{"compound": "Mg4IrCu", "space_group": "P4/mmm", "system": "neutral C at an interstitial site, vs. pure elements, 24 atoms/cell", "method": "r2SCAN", "formation energy [eV]": 1.6}
{"compound": "D019 Ni3Sn(10-10) surface", "system": "thickness t = 4.5 Å", "method": "r2SCAN", "work function [eV]": 4.6}
{"compound": "Sr2Ni3(11-20) surface", "space_group": "P-3m1", "system": "thickness t = 8.1 Å", "method": "MACE-MPA-0 (machine-learned potential)", "surface energy [J/m²]": 0.9}
{"compound": "CaCo4In6(001) surface", "space_group": "I-42m", "system": "thickness t = 9.5 Å", "method": "r2SCAN", "magnetic moment [μB per atom]": 0.5}
{"compound": "BaLaTi2O6", "space_group": "P4/mmm", "method": "r2SCAN", "density of states within about 0.4 eV of the Fermi level [states/eV per atom]": 0.278}
{"compound": "Cs2ThI6", "space_group": "P-3m1", "system": "(10-10) surface, 21.7 Å film", "method": "SOGGA", "ionization energy [eV]": 5.6}
{"compound": "Ag2HgGeS2Se2", "space_group": "Fmm2", "system": "(110) surface, 8.6 Å film", "method": "HSE06", "electron affinity [eV]": 4.9}
{"compound": "Mn2FeGaC", "space_group": "P2/m", "system": "Ge substituting for C, 1 in 6", "method": "PBEsol", "density of states within about 0.4 eV of the Fermi level [states/eV per atom]": 0.856, "spin polarisation near the Fermi level [%]": -19.30, "net spin moment of the cell [μB]": 28.35, "largest spin moment on one atom [μB]": 2.515}
{"compound": "AgZn2GaS4", "system": "film, in (100) orientation,, film thickness ca. 11 Å, Miller indices {110} referred to the underlying tetragonal lattice", "method": "HSE06", "calculated smallest direct gap [eV]": 2.676}
{"compound": "Cu2CdSiS2Se2", "space_group": "Fmm2", "system": "(110) surface, 8.3 Å film", "method": "BEEF-vdW", "electron affinity [eV]": 5.3}
{"compound": "Pt2Al", "space_group": "Pnma", "system": "(100) surface, 10.8 Å film", "method": "HSE06", "calculated band gap [eV]": 0.0}
{"compound": "MgIn2Ga9", "space_group": "P4/mmm", "method": "PBEsol", "density of states within about 0.4 eV of the Fermi level [states/eV per atom]": 0.377}